DFT results

## monazite-type SmPO4
DFT-r2SCAN results
rms displacement at 298 K (Sm, a): 0.068 Å
rms displacement at 298 K (Sm, b): 0.064 Å
rms displacement at 298 K (Sm, c): 0.066 Å
rms displacement at 298 K (P, a): 0.059 Å
rms displacement at 298 K (P, b): 0.062 Å
rms displacement at 298 K (P, c): 0.062 Å